[PBEsol] tetragonal ZrHfPb2O6 (P4mm), 1 + 1 superlattice: theoretical Eg = 2.14 eV
[PBE] tetragonal Ru2NbTi (P4/mmm): average DOS within approximately ±0.4 eV of the Fermi level = 0.759 states/eV per atom
[PBE+D3(BJ)] InGaTe2, sheet, two layers, parallel, Te over Te: lattice parameter a = 4.184 Å, avg. NN distance rNN = 2.696 Å, out-of-plane distance between the outermost atoms = 14.73 Å, center-to-center interlayer distance = 9.394 Å
[PET-OMat-S (machine-learned potential)] cubic CoRhCr2 (Fm-3m): Hill shear modulus = 87.35 GPa, E_VRH = 232.2 GPa, second-order elastic constant C11 = 296.0 GPa, second-order elastic constant C12 = 192.3 GPa, second-order elastic constant C44 = 123.9 GPa, ω_max(Γ) of the simulation cell = 238.1 cm⁻¹
[r2SCAN] monoclinic ZnCd2MgTe4 (Cm): theoretical Eg = 1.52 eV
[PBEsol] monoclinic W2NbTaC2N2 (Pm), 2 + 2 superlattice: theoretical Eg = 0.00 eV
[PBEsol] tetragonal ZnCdSe2 (P-4m2): V/N = 25.6 A^3/atom
[r2SCAN+rVV10] trigonal SnVS4 (P-3m1): magnetic moment per atom = 0.17 μ_B/atom
[PBE+D3(BJ)] trigonal In3NPAs (P3m1): average DOS within approximately ±0.4 eV of the Fermi level = 0.121 states/eV per atom
[PET-OMat-S (machine-learned potential)] rhombohedral TlScS2 (R-3m): V/N = 23.6 A^3/atom
[PBEsol] tetragonal Cd2ZnMgO4 (P-4m2), 2 + 2 superlattice: D_calc = 5.646 g/cm^3, avg. NN distance rNN = 2.037 Å, lattice parameter a = 3.376 Å, length of lattice vector c = 19.54 Å, mean nearest-neighbour (NN) distance of zinc for a coordination number of 4 = 1.986 Å, mean nearest-neighbour (NN) distance of magnesium for a coordination number of 4 = 1.985 Å
[HSE06] MoSTe, two-dimensional crystal, two layers, parallel, Te over S: theoretical Eg = 0.39 eV